DFT results

Crystal, Space group, Case, Theory, Remark, Result
BaSr₂O₃, "Immm, no. 71", -, HSE06, -, "calculated direct gap Eg,dir 3.942 eV"
InAl2NAs2, Cm, "S substituting for N, 1 in 6", PBEsol, -, D(E) averaged from about 0.4 eV below to about 0.4 eV above EF 0.101 states/eV per atom
L21 NbCo₂Al, -, "Ga dopant on an Al site (Ga_Al), 1 of 8 replaced", r2SCAN, -, lattice parameter along the a axis 5.933 Å; mean dopant–neighbour distance over the 8 closest atoms 2.583 Å; relative variation of the volume per atom -0.076 %
HfPd₆Zn₅, "Cmmm, no. 65", "neutral Zn-on-Pd antisite (Zn_Pd) (next to 2 Hf, 4 Pd and 6 Zn), supercell of 36 atoms", BEEF-vdW, -, D(E) averaged from about 0.4 eV below to about 0.4 eV above EF 0.384 states/eV per atom
NiCu₂Al, "P4/mmm, no. 123", "Ge dopant on an Al site (Ge_Al), 1 of 8 replaced", r2SCAN, -, D(E) averaged from about 0.4 eV below to about 0.4 eV above EF 0.417 states/eV per atom
PtTe2, C2/m, "sheet, 3 layers", GAM, -, D(E) averaged from about 0.2 eV below to about 0.2 eV above EF 0.260 states/eV per atom
Y₃PtIn₃Sn₂, "P-62m, no. 189", "(10-10) slab, 6.5 Å thick", HSE06, -, D(E) averaged from about 0.2 eV below to about 0.2 eV above EF 0.335 states/eV per atom
ordered Hg₀.₆Zn₀.₄Te, "Imm2, no. 44", "(100) slab, 4.5 Å thick", optB88-vdW, -, EA 3.4 eV
RuRhNi₂Cu₈, "I4/mmm, no. 139", -, r2SCAN, -, calculated electronic band gap 0.0 eV
SrY₂S₃, "P-3m1, no. 164", "(11-20) slab, 5.9 Å thick", r2SCAN, -, D(E) averaged from about 0.2 eV below to about 0.2 eV above EF 0.477 states/eV per atom
Ba₂FeBiO₆, "Fm-3m, no. 225", "(110) slab, 8.7 Å thick", r²SCAN+rVV10, not the ground state, magnetic moment 0.4 Bohr magnetons per atom
NpAs2, P4/nmm, "neutral As vacancy (5-fold site), 24-atom cell, As-rich", HSE06, doubtful: it includes the strain energy of another functional's geometry, formation energy E_f 1.5 eV
NbMo₃S₂Se₆, "P-6m2, no. 187", "As dopant on a Se site (As_Se) (site 3 of 3), 1 of 18 replaced", HSE06+D3(BJ), -, substitutional energy 1.6 eV
ordered Nb₃Se₀.₂₅S₀.₇₅, "Fm-3, no. 202", -, HSE06, -, D(E) averaged from about 0.4 eV below to about 0.4 eV above EF 0.447 states/eV per atom
CaMgIn, Pnma, "(001) surface, 8.7 Å film", HSE06, -, D(E) averaged from about 0.2 eV below to about 0.2 eV above EF 0.743 states/eV per atom
Sb2Se2Te, R3m, "P substituting for Se (6-fold site), 1 in 14", PBEsol+D3(BJ), doubtful: it includes the strain energy of another functional's geometry, substitutional energy 1.1 eV